Simulation summary

With HSE06, we obtain for Pb3Sr2O8 (C2/m, no. 12) a theoretical band gap of 2.53 eV.